DFT results

TaNiSi (space group Pnma) by r²SCAN → mean linear thermal expansion at 300 K in the full quasi-harmonic approximation by r2SCAN 7.5 10⁻⁶/K, lowest thermal expansion in any direction at 300 K by r2SCAN 6.1 10⁻⁶/K, highest thermal expansion in any direction at 300 K by r2SCAN 9.2 10⁻⁶/K